Mg₂RhGe₂ (#127); r2SCAN; mean Bader basin volume (Mg) 6.1 Å³; mean Bader basin volume (Rh) 24.5 Å³; mean Bader basin volume (Ge) 24.3 Å³